Simulation summary

compound, space group, theory, result
ScAg₈Al₄, "I4/mmm, tetragonal", r²SCAN, shear modulus 38.1 GPa; Young's modulus 102 GPa; Poisson ratio 0.33; density 7.54 g/cm³; hydrostatic bulk modulus 102 GPa; universal anisotropy index 0.72
W₃MoMn₈, "P3m1, trigonal", r²SCAN, net magnetic moment 0.05 μB per atom